DFT results

Task: estimate the DFT-PBE result for a Hf-for-Zr substitution in Zr₃CN (R-3) (substitution level 1/18) (remark: doubtful: it includes the strain energy of another functional's geometry).
Answer: substitution energy -0.03 eV

Q: What does DFT-r2SCAN give for a Ni-for-Co substitution in intermetallic IrCoCu₂Al₄ (Cmm2) (substitution level 1/4)?
A: The substitution energy is 0.09 eV.

Task: estimate the DFT-PBE result for an As-for-Si substitution (next to 3 Ni and 6 Pd) in Ni₃Pd₃GeSi₂ (P3) (substitution level 1/6).
Answer: substitution energy 0.84 eV

Q: What does WC give for a Cd-for-Al substitution in scandium lanthanum aluminum oxide (Sc₂LaAlO₆) (R3) (substitution level 1/4) (remark: doubtful: it includes the strain energy of another functional's geometry)?
A: The substitution energy is 5.74 eV.

Task: estimate the SevenNet-l3i5 (machine-learned potential) result for Ag substituting for Cu in PtCuAl4 (P4/mmm) (1 in 4).
Answer: substitution energy 0.28 eV

Q: What does SevenNet-0 (machine-learned potential) give for a Si-for-N substitution (site 1 of 4) in AlB₅N₆ (R3) (substitution level 1/24)?
A: The substitution energy is 9.08 eV.

Q: What does r2SCAN+SOC give for a Hf-for-Ta substitution in ordered Ta₀.₅Nb₀.₅N (P-6m2) (substitution level 1/9) (remark: doubtful: it includes the strain energy of another functional's geometry)?
A: The substitution energy is -0.99 eV.

Task: estimate the DFT-PBE result for Si substituting for Al in ScIn2AlN4 (P-42m) (1 in 4) (remark: doubtful).
Answer: substitution energy 0.82 eV

Q: What does rVV10 give for an As-for-Te substitution (site 4 of 5) in ordered W₀.₅Mo₀.₅Te₁.₂₅S₀.₂₅Se₀.₅ (Cm) (substitution level 1/10)?
A: The substitution energy is 0.52 eV.

Task: estimate the DFT (LDA) result for a Sn-for-Ga substitution (site 2 of 4) in Ga₆P₅N (Cm) (substitution level 1/18) (remark: doubtful: it includes the strain energy of another functional's geometry).
Answer: substitution energy 0.93 eV

Q: What does PET-OMAD-S+D3(BJ) (machine-learned potential) give for a S-for-Se substitution in ordered GaTe₀.₇₅Se₀.₂₅ (P3m1) (substitution level 1/4)?
A: The substitution energy is -0.22 eV.

Q: What does DFT-PBEsol give for a P-for-Si substitution (site 3 of 4) in ordered Sn₀.₂Si₀.₈C (R3m) (substitution level 1/16) (remark: doubtful)?
A: The substitution energy is 1.62 eV.

Task: estimate the DFT (LDA) result for a Ge-for-Sn substitution in cesium hexaiodostannate double perovskite (substitution level 1/4) (remark: doubtful: it includes the strain energy of another functional's geometry).
Answer: substitution energy 0.98 eV

Q: What does DFT-PBEsol give for Pb substituting for In in In2AlGaAs3Sb (Pmm2) (1 in 8) (remark: doubtful)?
A: The substitution energy is 1.20 eV.

Task: estimate the SevenNet-0+D3(BJ) (machine-learned potential) result for a Cl-for-Te substitution (site 2 of 3) in a sheet of ordered BiSbSe₁.₅Te₁.₅ (substitution level 1/6).
Answer: substitution energy -1.12 eV

Q: What does WC give for In substituting for Ge in GeCS4 (I-4) (1 in 5) (remark: doubtful: it includes the strain energy of another functional's geometry)?
A: The substitution energy is 0.54 eV.